First-principles data

Task: estimate the HSE06 result for Hf-site Cr (Cr_Hf) in monoclinic hafnium oxide in P21/c (overall spin moment 2 μB when the defect charge is 0, 3 μB when it is -1).
Answer: (0/-1) acceptor level above the valence band 1.49 eV and (0/-1) acceptor level below the conduction band 4.23 eV

Task: estimate the r2SCAN result for H at an interstitial site adjacent to Al-site Si (H_i–Si_Al) in sapphire (alumina) (minimum-energy configuration at every charge state) (remark: not checked against measurements).
Answer: (0/-1) acceptor level above the valence band 5.52 eV, shift per unit pressure of the (0/-1) defect level measured from the valence band edge, ET − EV 23 meV/GPa and ∂(E_CBM − ε(0/-1))/∂P 27 meV/GPa

Task: estimate the HSE06 result for Al on Zn's site next to a vacancy of O in InGaZnO4 in P2/m (with its cations ordered, on the O site with 2 Ga + 2 Zn neighbours at a mean 2.03 Å, net spin 1 μB at charge +2 and 0 μB at charge +1, in a metastable form at charge +2) (remark: one charge is never the lowest (negative U); the pair isn't bound at some charges).
Answer: (+2/+1) double donor level above the valence band 1.58 eV and (+2/+1) double donor level below the conduction band 1.44 eV

Task: estimate the r2SCAN with HSE06 band edges result for As-site Cl (Cl_As) in CuAu-ordered Ga0.5Al0.5As in P-4m2 (ordered alloy).
Answer: (+2/0) transition level above the valence band 1.24 eV and (+2/0) transition level below the conduction band 0.61 eV

Task: estimate the r2SCAN with HSE06 band edges result for Cr at an interstitial site (Cr_i) in quartz (silica) in P3221 (remark: a lower state may be missing; less sure for a partly filled d or f shell; the host's gap may be too narrow).
Answer: (+1/0) donor level above the valence band 5.95 eV, (+1/0) donor level below the conduction band 1.85 eV, (0/-2) transition level above the valence band 7.23 eV and (0/-2) transition level below the conduction band 0.56 eV

Q: What does r2SCAN give for interstitial oxygen in amorphous indium gallium zinc oxide (In:Ga:Zn = 2:1:1) (at a site where it rests at charge 0 as a peroxide ion, with O bonded to Ga at 1.87 Å, In at 2.22 Å, and O bonded to Zn at 2.12 Å, In at 2.13 Å, In at 2.50 Å) (remark: a learned potential made the glass; not checked against measurements, and a related check on crystals missed; one site in one model; includes a lasting rearrangement of the glass)?
A: The (0/-2) transition level above the valence band is 0.55 eV.

Task: estimate the DD-RSH-CAM result for C at an interstitial site (C_i) in C-type scandium oxide (remark: a lower state may be missing; the host's gap may be too wide; this method missed its lab check).
Answer: (+4/+2) transition level above the valence band 3.67 eV, (+4/+2) transition level below the conduction band 3.61 eV, (+2/+1) double donor level above the valence band 4.30 eV, (+2/+1) double donor level below the conduction band 2.98 eV, (+1/0) donor level above the valence band 4.86 eV and (+1/0) donor level below the conduction band 2.42 eV

Task: estimate the dielectric-dependent range-separated hybrid r2SCAN result for OH-for-S substitution in a suspended 2H-MoS2 monolayer (remark: a charge is only barely stable; such values missed their lab check).
Answer: (0/-1) acceptor level above the valence band 2.67 eV, (0/-1) acceptor level below the conduction band 0.08 eV and (0/-1) charge transition level relative to the vacuum level -3.99 eV

Q: What does HSE06 give for Si on F's site in alpha-AlF3 in R-3c (remark: a charge may not be stable; the host's gap may be too narrow)?
A: The (+3/+2) triple donor level above the valence band is 4.78 eV, the (+3/+2) triple donor level below the conduction band is 5.76 eV, the (+2/+1) double donor level above the valence band is 5.01 eV and the (+2/+1) double donor level below the conduction band is 5.52 eV.

Q: What does r2SCAN give for nitrogen substituting for oxygen in amorphous Ga2O3 (site: O, original bonds: O–Ga 1.83 Å, O–Ga 1.90 Å, O–Ga 1.93 Å) (remark: a learned potential made the glass; not checked against measurements, and a related check on crystals missed; one site in one model)?
A: The (+1/-1) transition level above the valence band is 0.96 eV.

Q: What does DD-RSH-CAM give for Cu on Hf's site in HfZrO4 in P-1 (an ordered alloy) (remark: less sure for a partly filled d or f shell; this method missed its lab check)?
A: The (+1/-2) transition level above the valence band is 1.76 eV, the (+1/-2) transition level below the conduction band is 4.76 eV, the (-2/-3) triple acceptor level above the valence band is 5.72 eV and the (-2/-3) triple acceptor level below the conduction band is 0.80 eV.

Task: estimate the DD-RSH-CAM result for Rh on Zr's site in ZrO2 in Pca21 (remark: less sure for a partly filled d or f shell).
Answer: (+2/+1) double donor level above the valence band 1.09 eV, (+2/+1) double donor level below the conduction band 5.38 eV, (+1/0) donor level above the valence band 1.70 eV, (+1/0) donor level below the conduction band 4.77 eV, (0/-1) acceptor level above the valence band 2.33 eV and (0/-1) acceptor level below the conduction band 4.13 eV

Q: What does r2SCAN+rVV10 give for the C-on-Se substitutional defect in suspended monolayer 2H-WSe2 subjected to 4% equibiaxial tension (remark: such values missed their lab check)?
A: The (0/-1) acceptor level above the valence band is 1.13 eV, the (0/-1) acceptor level below the conduction band is -0.01 eV and the (0/-1) charge transition level relative to the vacuum level is -4.27 eV.

Q: What does rev-vdW-DF2 give for W on Pt's site in free-standing monolayer 1T-PtSe2 (remark: such values missed their lab check)?
A: The (+1/0) donor level above the valence band is 0.61 eV, the (+1/0) donor level below the conduction band is 0.70 eV, the (+1/0) charge transition level relative to the vacuum level is -5.25 eV, the (0/-1) acceptor level above the valence band is 1.37 eV, the (0/-1) acceptor level below the conduction band is -0.07 eV and the (0/-1) charge transition level relative to the vacuum level is -4.49 eV.

Q: What does r2SCAN+rVV10 give for Sn on Si's site in free-standing monolayer MoSi2N4 (remark: such values missed their lab check)?
A: The (0/-1) acceptor level above the valence band is 0.72 eV, the (0/-1) acceptor level below the conduction band is 1.18 eV and the (0/-1) charge transition level relative to the vacuum level is -4.75 eV.

Q: What does G0W0@r2SCAN + r2SCAN+rVV10 relaxation energies give for Zn at an interstitial site (Zn_i) in aluminum antimonide (remark: a charge may not be stable; a lower state may be missing; spin-orbit coupling matters here, and is left out; not converged with the cell's size; not checked against measurements)?
A: The (+2/+1) double donor level above the valence band is 0.28 eV.